DFT results

At the r2SCAN-D4/SMD//B3LYP-D4 level, Si nitride Si-N bond cleavage by HF + H3O⁺ (Si(NHSiH3)2(OH)-NHSiH3 cluster, water as solvent) (3 additional explicit water molecules, 1 M preassociated etchant, associative pathway) (remark: this method missed its lab check; the change with temperature is unreliable; ωB97M-V's Si-N barriers are far below those from measured etch rates) shows a log10 of the Eyring rate per bond in s⁻¹ (80 °C, 1 mol/L of preassociated etchant) of 6.7.
According to ωB97M-V/C-PCM//B3LYP-D4, NH4⁺-assisted Zr–O cleavage by aqueous HF2⁻ in the Zr(OH)3-OZr(OH)3 model of ZrO2 (pathway with the new ligand coordinating to the metal first, 3 additional explicit waters, preformed etchant complex at 1 mol/L) (remark: this method missed its lab check; the change with temperature is unreliable; rough, as its top isn't a saddle; the metal has fewer neighbors than in many solids, so may react far more easily than its film; the metal may hold too few waters; ωB97M-V's barriers on metals are below measured ones; forms with a further bridge, which can be much lower, were left out) has a log10 of the Eyring rate per bond in s⁻¹ (80 °C, 1 mol/L of preassociated etchant) of 2.4.
According to ωB97M-V/C-PCM//B3LYP-D4, Si–N bond cleavage in the silicon oxynitride cluster model Si(NHSiH3)(OSiH3)(OH)-NHSiH3 by HF in aqueous solution (with 3 extra explicit water molecules and 1 M etchant, via an associative route) (remark: this method missed its lab check; the change with temperature is unreliable; ωB97M-V's Si-N barriers are far below those from measured etch rates) has a log10 of the Eyring rate per bond in s⁻¹ (80 °C, 1 mol/L of etchant) of 3.0.
According to ωB97M-V/C-PCM//B3LYP-D4, aqueous-phase scission of the silicon–nitrogen bond in Si(CH3)3-NHSiH3 (a molecular model for SiCN) by the F⁻ ion (microsolvated by 3 additional H2O, c(etchant) = 1 mol/L, direct path without an adduct) (remark: this method missed its lab check; the change with temperature is unreliable; ωB97M-V's Si-N barriers are far below those from measured etch rates) has a log10 of the Eyring rate per bond in s⁻¹ (80 °C, 1 mol/L of etchant) of -5.3.
According to ωB97M-V/C-PCM//B3LYP-D4, the aqueous cleavage of the B-O bond of B(OH)2-OSi(OH)3 (a cluster model of borosilicate glass) by H2PO4⁻ (3 further explicit waters, etchant at 1 mol/L, associative path) (remark: this method missed its lab check; the change with temperature is unreliable) has a log10 of the Eyring rate per bond in s⁻¹ (80 °C, 1 mol/L of etchant) of 6.3 and a log10 of the Eyring rate per bond in s⁻¹ (160 °C, 1 mol/L of etchant) of 5.6.
According to PBE0-D3(BJ)/SMD//B3LYP-D4, the reaction Si(OH)3-SiH3 + HF (Si-Si cleavage, aqueous, Si cluster model) (with 6 extra explicit water molecules and 1 M etchant, via an associative route) (remark: this method missed its lab check; the change with temperature is unreliable) has a log10 of the Eyring rate per bond in s⁻¹ (80 °C, 1 mol/L of etchant) of 0.2.
According to PBE0-D3(BJ)/SMD//B3LYP-D4, the water-induced splitting of the Si–N linkage of Si(NH2)3-NHSiF3 (a molecular model of silicon nitride) in aqueous media (3 additional explicit water molecules, pure water, associative mechanism) (remark: this method missed its lab check; the change with temperature is unreliable; probably overstates the barrier, as another protonated group would leave first; ωB97M-V's Si-N barriers are far below those from measured etch rates) has a log10 of the Eyring rate per bond in s⁻¹ (80 °C, in pure water) of -0.7 and a log10 of the Eyring rate per bond in s⁻¹ (160 °C, in pure water) of 0.8.
According to LC-ωPBE-D3(BJ)/SMD//B3LYP-D4, Ga-O bond breaking by acid hydrolysis (H3O⁺, aqueous) in the Ga(OH)F(H2O)-OGa(OH)2(H2O) cluster model of Ga2O3 (hydrolysis reaction, 3 additional explicit waters, etchant concentration 1 mol/L) (remark: this method missed its lab check; the change with temperature is unreliable; the metal has fewer neighbors than in many solids, so may react far more easily than its film; the metal may hold too few waters; ωB97M-V's barriers on metals are below measured ones; forms with a further bridge, which can be much lower, were left out) has a log10 of the Eyring rate per bond in s⁻¹ (80 °C, 1 mol/L of etchant) of 6.1 and a log10 of the Eyring rate per bond in s⁻¹ (160 °C, 1 mol/L of etchant) of 5.1.
At the PBE0-D3(BJ)/SMD//B3LYP-D4 level, the wet-etch step in which aqueous H3O⁺ cleaves the Si-Si bond of the Si cluster model Si(SiH3)2(OH)-SiH3 by acid hydrolysis (microsolvated by 3 additional H2O, c(etchant) = 1 mol/L, direct path without an adduct) (remark: this method missed its lab check; the change with temperature is unreliable; probably too high, as the hydronium must stay beside the bond) shows a log10 of the Eyring rate per bond in s⁻¹ (80 °C, 1 mol/L of etchant) of -12.6 and a log10 of the Eyring rate per bond in s⁻¹ (160 °C, 1 mol/L of etchant) of -9.9.
According to ωB97M-V/C-PCM//B3LYP-D4, the aqueous cleavage of the Si-Si bond of Si(SiH3)(OH)2-SiH3 (a cluster model of silicon) by H2F3⁻ (3 further explicit waters, etchant at 1 mol/L, associative path) (remark: this method missed its lab check; the change with temperature is unreliable) has a log10 of the Eyring rate per bond in s⁻¹ (80 °C, 1 mol/L of etchant) of 3.6.
At the r2SCAN-D4/SMD//B3LYP-D4 level, Si–O bond cleavage in the silicon oxynitride cluster model Si(NH2)3-OSiH3 by HF in aqueous solution (with 3 extra explicit water molecules and 1 M etchant, via an associative route) (remark: this method missed its lab check; the change with temperature is unreliable; probably overstates the barrier, as another protonated group would leave first) shows a log10 of the Eyring rate per bond in s⁻¹ (80 °C, 1 mol/L of etchant) of 1.6.
At the r2SCAN-D4/SMD//B3LYP-D4 level, the aqueous cleavage of the Sn-O bond of Sn(OH)3-OZn(OH)(H2O)2 (a cluster model of an oxide of In, Ga, Zn or Sn, such as IGZO or ITO) by OH⁻ (hydrolysis reaction, 3 additional explicit waters, etchant concentration 1 mol/L) (remark: this method missed its lab check; the change with temperature is unreliable; the metal has fewer neighbors than in many solids, so may react far more easily than its film; the metal may hold too few waters; ωB97M-V's barriers on metals are below measured ones; forms with a further bridge, which can be much lower, were left out) shows a log10 of the Eyring rate per bond in s⁻¹ (80 °C, 1 mol/L of etchant) of 4.6.
According to PBE0-D3(BJ)/SMD//B3LYP-D4, the wet-etch step in which aqueous HF2⁻ breaks the Si-O bond of the SiO2 cluster model Si(OSiH3)(OH)2-OSiH3 (with 3 extra explicit water molecules and 1 M etchant, via an associative route) (remark: this method missed its lab check; the change with temperature is unreliable) has a log10 of the Eyring rate per bond in s⁻¹ (80 °C, 1 mol/L of etchant) of 3.4.
At the r2SCAN-D4/SMD//B3LYP-D4 level, aqueous-phase scission of the silicon–germanium bond in SiH2(GeH3)-GeH3 (a molecular model for SiGe) by the F⁻ ion (with 3 extra explicit water molecules and 1 M etchant, via an associative route) (remark: this method missed its lab check; the change with temperature is unreliable; ωB97M-V's barriers for Ge and SiGe are far above those from measured etch rates) shows a log10 of the Eyring rate per bond in s⁻¹ (80 °C, 1 mol/L of etchant) of -0.2.
At the DLPNO-CCSD(T)/CBS//B3LYP-D4 plus ωB97M-V/SMD solvation level, the aqueous cleavage of the Si-O bond of Si(OSiH3)F2-OSiH3 (a cluster model of SiO2) by F⁻ (3 further explicit waters, etchant at 1 mol/L, associative path) (remark: this method missed its lab check; the change with temperature is unreliable) shows a log10 of the Eyring rate per bond in s⁻¹ (80 °C, 1 mol/L of etchant) of 0.3.
At the r2SCAN-D4/SMD//B3LYP-D4 level, the SiH2(OH)-SiF3 + HO2⁻ reaction in water (Si–Si bond oxidation, silicon cluster model) (stepwise oxidation mechanism, 3 additional explicit waters, etchant concentration 1 mol/L) (remark: this method missed its lab check; the change with temperature is unreliable) shows a log10 of the Eyring rate per bond in s⁻¹ (80 °C, 1 mol/L of etchant) of 11.8.